DFT results

trigonal LaGdO2S (space group P3m1, no. 156)
functional: GGA-PBE
maximum local spin moment: 6.773 Bohr magnetons